First-principles data

Within DFT-r2SCAN, Ba2ZnF6 (space group Cmce) is found to have a volumetric mass density of 5.56 g/cm^3 and a cohesive energy of the solid of 4.87 eV/atom. Within DFT-r2SCAN, Cu2MgIn2S5 (space group Cm) is found to have a volumetric mass density of 4.18 g/cm^3, an energy relative to the most stable decomposition products of 23 meV per atom and a cohesive energy of the solid of 3.73 eV/atom. Within DFT-r2SCAN, Sc₄Ga₂O (space group I4/mmm) is found to have a volumetric mass density of 4.31 g/cm^3, an energy relative to the most stable decomposition products of 41 meV per atom, a cohesive energy of the solid of 4.86 eV/atom and a DOS at the Fermi level of 0.21 per eV per atom. Within DFT-r2SCAN, tetragonal DyNbO₄ is found to have a volumetric mass density of 7.18 g/cm^3 and an energy relative to the most stable decomposition products of -115 meV per atom. YZr₅O₁₂ (space group P1) was studied in DFT-r2SCAN, where its volumetric mass density equals 5.77 g/cm^3, its energy relative to the most stable decomposition products equals 87 meV per atom and its cohesive energy of the solid equals 7.29 eV/atom. Sn₂Te₅ (space group R-3m) was studied in DFT-r2SCAN, where its volumetric mass density equals 6.19 g/cm^3, its energy relative to the most stable decomposition products equals 35 meV per atom, its cohesive energy of the solid equals 2.67 eV/atom and its DOS at the Fermi level equals 0.13 per eV per atom. chalcopyrite CdSiP₂ was studied in r2SCAN+rVV10, where its volumetric mass density equals 3.99 g/cm^3, its energy relative to the most stable decomposition products equals -121 meV per atom and its cohesive energy of the solid equals 3.59 eV/atom. In experiments on it, the density is 4 g/cm³ (chalcopyrite). Within DFT-r2SCAN, Ni₄CuAl₃ (space group Cmmm) is found to have a volumetric mass density of 6.86 g/cm^3, an energy relative to the most stable decomposition products of 9 meV per atom, a cohesive energy of the solid of 4.68 eV/atom and a DOS at the Fermi level of 0.51 per eV per atom. Ti₂WPd (space group P4/mmm) was studied in DFT-r2SCAN, where its volumetric mass density equals 10.13 g/cm^3, its energy relative to the most stable decomposition products equals -4 meV per atom and its DOS at the Fermi level equals 0.63 per eV per atom. Within DFT-r2SCAN, ZrNiIn (space group Pmma) is found to have a volumetric mass density of 8.22 g/cm^3, an energy relative to the most stable decomposition products of -11 meV per atom, a cohesive energy of the solid of 4.73 eV/atom and a DOS at the Fermi level of 0.37 per eV per atom. LaPtGe (space group I41md) was studied in DFT-r2SCAN, where its volumetric mass density equals 9.76 g/cm^3, its energy relative to the most stable decomposition products equals -69 meV per atom, its cohesive energy of the solid equals 5.70 eV/atom and its DOS at the Fermi level equals 0.56 per eV per atom. Al₂SnTe (space group I-42d) was studied in DFT-r2SCAN, where its volumetric mass density equals 4.11 g/cm^3, its energy relative to the most stable decomposition products equals 78 meV per atom and its cohesive energy of the solid equals 3.34 eV/atom. CdSn₂As₂ (space group I4₁/amd) was studied in r2SCAN+rVV10, where its volumetric mass density equals 5.61 g/cm^3, its energy relative to the most stable decomposition products equals 58 meV per atom, its cohesive energy of the solid equals 2.96 eV/atom and its DOS at the Fermi level equals 0.21 per eV per atom. Within DFT-r2SCAN, mawsonite Cu₆Fe₂SnS₈ is found to have a volumetric mass density of 4.73 g/cm^3, an energy relative to the most stable decomposition products of 9 meV per atom and a cohesive energy of the solid of 3.95 eV/atom. When it is measured, the density is 4.66 g/cm³ (mawsonite). Within optB86b-vdW, BaZrN₂ (space group P4/nmm) is found to have a volumetric mass density of 5.89 g/cm^3 and an energy relative to the most stable decomposition products of -127 meV per atom. Within r2SCAN+U, Cu₂NiTeO₆ (space group I2₁2₁2₁) is found to have a volumetric mass density of 6.24 g/cm^3 and an energy relative to the most stable decomposition products of 15 meV per atom.